Computed values

formula, space group, system, method, E_surf [J m-2]
PbCdTe2, Pmn21, "(100) surface, 4.6 Å film", PET-OMAD-S (machine-learned potential), 0.16